Simulation summary

Crystal	Case	Method	Remark	Result
Ge + Bi system (two neutral atoms in free space)	lowest state found, E_int/Vnn, with Vnn the nuclear repulsion energy	scalar-relativistic r²SCAN	not checked against measurements; lacks spin-orbit coupling, which matters here	screening function (1.1 Å apart) 0.00407; screening function (1.2 Å apart) 0.00282; screening function (1.3 Å apart) 0.00196; screening function (1.4 Å apart) 0.00136; screening function (1.5 Å apart) 0.000922; screening function (1.6 Å apart) 0.000605
an isolated pair of neutral Ca and W atoms	lowest electronic state found, the interaction energy over the bare nuclei's repulsion	scalar-relativistic r²SCAN	not checked against measurements	screening function (0.3 Å apart) 0.119; screening function (0.35 Å apart) 0.0925; screening function (0.4 Å apart) 0.0726; screening function (0.45 Å apart) 0.0571; screening function (0.5 Å apart) 0.0455; screening function (0.6 Å apart) 0.0300
Rb + Bi system (two neutral atoms in free space)	lowest state found, E_int/Vnn, with Vnn the nuclear repulsion energy	scalar-relativistic r²SCAN	not checked against measurements; lacks spin-orbit coupling, which matters here	screening function (1.8 Å apart) 0.000621; screening function (2 Å apart) 0.000343; screening function (2.2 Å apart) 0.000189; screening function (2.4 Å apart) 0.000106; screening function (2.6 Å apart) 3.14e-05; screening function (2.8 Å apart) -1.42e-05
an isolated pair of neutral Mn and Au atoms	lowest electronic state found, the interaction energy over the bare nuclei's repulsion	scalar-relativistic r²SCAN	not checked against measurements	screening function (0.7 Å apart) 0.0183; screening function (0.8 Å apart) 0.0120; screening function (0.9 Å apart) 0.00808; screening function (1 Å apart) 0.00552; screening function (1.1 Å apart) 0.00382; screening function (1.2 Å apart) 0.00268